First-principles data

Cd2Hg2SSe2Te in Amm2, orthorhombic by Stillinger-Weber (force field) -> bulk modulus 52 GPa
BaP2 in I41/amd, tetragonal by r2SCAN (remark: doubtful) -> density of states within about 0.2 eV of the Fermi level 0.287 states/eV per atom
InPS4 in I-4, tetragonal, under uniaxial strain of +0.5% in the [001] direction by LDA -> energy relative to the unstrained cell 0.025 meV/atom, uniaxial stress, positive in tension 0.080 GPa
Al4N3P in P-43m, cubic, at 4 gigapascals by r2SCAN -> volume 12 Å³ per atom
BaMgPF in P4/nmm, tetragonal, with the lattice vectors of BaMgAsF by r2SCAN -> theoretical smallest direct gap 2.145 eV
stannite Cu2HgSnTe4 by r2SCAN -> volume 30 Å³ per atom
PdAuZn in I4mm, tetragonal by r2SCAN+rVV10 -> density of states within about 0.2 eV of the Fermi level 0.303 states/eV per atom, mean Fermi velocity 8.742 10⁵ m/s
Sc2SSe2 in Immm, orthorhombic, at 1 gigapascals by r2SCAN -> volume 23 Å³ per atom